formula & case & method & remark & stable charge with the Fermi level at the VBM of monolayer MoS2 [e] & stable charge with the Fermi level at the CBM of monolayer MoS2 [e] \\
\hline
sulfur on the oxygen site near the a-Al2O3/1L-MoS2 interface & within a-Al2O3, 3.6 Å beyond interface 1, first shell of 3 Al & r²SCAN+rVV10 & one site in one model; shallow levels aren't counted; includes a wider rearrangement of the stack & 2 & 0.00 \\
near-interface oxygen interstitial in a-HfO2/ML-MoS2 & 0.2 Å into the monolayer MoS2 from interface 2, bonded to 1 Hf + 1 S at charge 0, bonded to 1 H + 2 Hf at charge -2 & HISS & one site in one model; shallow levels aren't counted; the defect moves or rebonds away from this site; its depth differs with its charge & 0.00 & -2 \\